Computed values

Crystal; Symmetry; System; Method; Film RI at 238 nm; 238 nm k value of the film
ScTaNbO2N3; Cmc21; gap: HSE06, wavelength: 238, period: 100, width: 30, height: 150; r2SCAN with the gap of HSE06, with independent particles; 2.68; 1.35